r2SCAN gives La3Co7Pd2 (R-3m) a magnetisation of 0.11 T and a spin polarisation at Fermi level of -25 %.

r2SCAN+rVV10 predicts that H3PO4 (P21/c) has a computed least direct gap of 6.66 eV.